## InGe₆Se₈ (space group R3̄, rhombohedral)
r²SCAN+rVV10 results
average volume per atom: 25.2 A^3/atom

## Hf₁₁N₁₂ (space group P1̄, triclinic), Te in an interstitial position (Teᵢ)
r2SCAN results
binding energy Eb of one inserted Te atom: -6.04 eV
relaxation volume Ω_rel of an interstitial tellurium atom: 18.4 Å3
ΔM_tot of the cell on adding one Te atom: 0.00 Bohr magnetons

## Sr₃Al₂O₆ (space group R3̄m, rhombohedral)
r²SCAN+rVV10 results
net magnetization: 0.00 Bohr magnetons per atom

## La₃Pt₄Al₄ (space group Immm, orthorhombic)
r2SCAN results
bulk modulus K: 111 GPa

## CaTa₂O₄ (0 1 0) (space group Pbcm, orthorhombic)
the study of adsorption in HSE06 (starting from r²SCAN's structures) results
remark: at this coverage
H adsorption energy (HSE06): 0.43 eV

## NiCrO₄ (1 1 1) (space group Cmcm, orthorhombic)
r2SCAN results
E_surf: 0.79 J m-2

## Tm₂AlSi₂ (space group Immm, orthorhombic)
r2SCAN results
bulk modulus K: 99 GPa

## FeVMoO₇ (space group P1̄, triclinic)
r²SCAN+U results
net magnetization: 0.00 Bohr magnetons per atom

## BaPt₂ (space group Fd3̄m, cubic)
r2SCAN results
theoretical VBM–CBM gap: 0.00 eV

## ordered Ba₀.₂₅Sr₀.₇₅O (space group Pm3̄m, cubic)
r2SCAN results
average volume per atom: 18.3 A^3/atom

## AgAsO₃ (space group P1̄, triclinic)
r²SCAN+rVV10 results
crystallographic density Dx: 5.47 g/cc
decomposition energy (negative if stable): 74 meV atom⁻¹
atomization energy per atom: 3.89 eV/atom

## Sc₄As₃S (space group Cmmm, orthorhombic)
r2SCAN results
theoretical VBM–CBM gap: 0.00 eV

## V₂FeB₂ (space group P4/mbm, tetragonal)
r2SCAN results
maximum atomic magnetic moment μ_max: 2.11 Bohr magnetons
saturation magnetisation μ_0M_s: 0.00 T
absolute value of the spin polarization at EF: 0.00 %
lowest energy among non-FM spin configurations, referenced to FM: -44 meV per magnetic atom

## La₃Nb₈O₂₄ (space group Pmm2, orthorhombic)
r2SCAN results
crystallographic density Dx: 5.24 g/cc
decomposition energy (negative if stable): 12 meV atom⁻¹
atomization energy per atom: 6.90 eV/atom
N(EF): 0.09 per eV per atom

## 14H-SiC
a search for surface states (r²SCAN) results
remark: may differ on a face or cut of like energy
theoretical energy depth to which empty surface states extend into the bandgap: 0.72 eV
theoretical band gap narrowing due to occupied surface states: 0.46 eV
theoretical energy range of the band gap covered by surface states: 1.18 eV

## HfSiP (1 1 1) (space group P4/nmm, tetragonal)
r²SCAN+rVV10 results
work function: 4.33 eV

## Na₂Cr₂O₇ (space group P1̄, triclinic)
r2SCAN results
crystallographic density Dx: 2.85 g/cc
decomposition energy (negative if stable): -13 meV atom⁻¹
atomization energy per atom: 4.58 eV/atom
measured: density 2.52 g/cm³ (286 K), cohesive energy 4730.6 kJ/mol (enthalpy of atomisation at 298 K)

## BaTi₅O₁₁ (space group P2₁/c, monoclinic)
HSE06 results
theoretical VBM–CBM gap: 4.38 eV

## NiIrF₆ (011̄2) (space group R3̄, rhombohedral), slab: large
r2SCAN results
ΔE_S* (r2SCAN): -0.027 eV

## B₂O₃-II
DD-RSH-CAM results
theoretical VBM–CBM gap: 12.96 eV
measured: B2O3 (α, hexagonal, P3121): band gap 9.0 eV

## ZnNi₇B₁₆O₃₂ (space group C2, monoclinic)
r²SCAN+U results
enthalpy of formation: -2.27 eV/atom

## Ti₂VO₄ (space group Imma, orthorhombic)
r²SCAN+U results
shear modulus: 90 GPa
Young's modulus: 223 GPa

## Mg₈Cd₁₅SiS₂₄ (space group P1, triclinic)
r²SCANh results
theoretical electronic band gap Eg with SOC included: 1.55 eV
crystallographic density Dx: 3.82 g/cc
decomposition energy (negative if stable): 61 meV atom⁻¹

## GaBP₂ (space group I4̄2d, tetragonal)
DD-r²SCANH with spin-orbit coupling results
bandgap difference (lowest direct − fundamental, DD-r2SCANH): 0.13 eV